Computed values

Compound; System; Functional; ∫(ρ↑ − ρ↓) dV over the atom's Voronoi cell [electrons]; s-orbital spin population in the atom's PAW sphere [electrons]; p-orbital spin population in the atom's PAW sphere [electrons]; d-orbital spin population in the atom's PAW sphere [electrons]
c-Si; complex of a Ga substitutional and a lattice vacancy (Ga_Si–V_Si), charge 0, spin 1/2, about Cs symmetry, nucleus: Si with 4 Si at 2.36 Å, 3.83 Å from the atom with the most spin; HSE06; 0.033; 0.003; 0.012; 0.001